DFT results

zinc-blende InP in F-43m, Cl on P's site, neutral, Cl relaxed off the site, like an interstitial beside a vacancy by HSE06 hybrid DFT → distance from Cl to In (the 2 nearest In among the neighbors of Cl and of its starting site) 2.58 Å, distance from Cl to In (the 3rd to 4th nearest In among the neighbors of Cl and of its starting site) 3.13 Å